r²SCAN+rVV10 run on trigonal Mo₆O₁₇ (molybdenum oxide) (space group P3̄m1) finished: magnetization M = 0.0 μB/atom
G0W0@r²SCAN run on rhombohedral Zn₂Sc₂O₅ (zinc scandium oxide) (space group R3m) finished: calculated G0W0 band gap = 4.68 eV